Computed values

tetragonal Pb₉TiO₁₁ in P4 | r2SCAN+rVV10 | bulk modulus K 34 GPa
Li2ZnGeTe4 in I-4 | DFT (r2SCAN) | shear modulus μ 13 GPa | Young's modulus of elasticity 35 GPa
Li2ZrTeO6 in R3, (01-12) surface | DFT (r2SCAN) (remark: may be polar) | γ_surf 1.44 J m⁻²
NiAs-type ZrTe | DFT (r2SCAN) | E_f -0.96 eV atom⁻¹
hexagonal GdPt₂In in P6₃/mmc | DFT (r2SCAN) | crystallographic density Dx 13.42 g cm⁻³ | decomposition energy (negative if stable) -26 meV per atom | cohesive energy per atom 5.48 eV atom⁻¹ | electronic DOS g(EF) 0.48 per eV per atom
orthorhombic Rb₂CeF₆ in Cmcm, no spin | DFT (r2SCAN) | volume 17.4 Å3/atom
NbW4 in C2/m, (40-1) surface | DFT (r2SCAN) | electron work function 4.70 eV
rhombohedral Mg₃NiO₄ in R3̄m | r2SCAN+U | crystallographic density Dx 4.39 g cm⁻³ | decomposition energy (negative if stable) 12 meV per atom
Y2Bi2O7 in P21 | DFT (r2SCAN) | E_f -2.32 eV atom⁻¹
triclinic Cu₃AuIn₄Te₈ in P1 | r2SCAN+rVV10 | calculated bandgap energy 0.28 eV
perovskite TbVO₃ in Pnma | r2SCAN+rVV10 | volume 11.2 Å3/atom
hexagonal BaPt₂Al in P6₃/mmc, (0001) face | learned potential, on a structure that it relaxed and DFT didn't | CO adsorption energy from a machine learning potential (structure relaxed with that potential, not DFT) -1.04 eV
orthorhombic AgIn₃Sb₂Te₂ in Fmm2 | HSE06+D3 | calculated bandgap energy 0.62 eV
orthorhombic CaAl₂O₄ in Pna2₁ | DFT (r2SCAN) | crystallographic density Dx 3.06 g cm⁻³ | decomposition energy (negative if stable) 13 meV per atom | cohesive energy per atom 6.26 eV atom⁻¹ [observed: CaAl2O4 (phase not stated): density = 2.981 g/cm³ (298 K, monoclinic)]
orthorhombic ScTi₃N₄ in Cmmm, (201) face | RPBE (remark: on (201), with the saddle 0.12 eV below the gas) | Ea(H₂O(g) dissociative adsorption, RPBE) 0.00 eV
tetragonal UPt₂Zn₄ in P4₂/mnm, (211) face | DFT (r2SCAN) | γ_surf 1.28 J m⁻²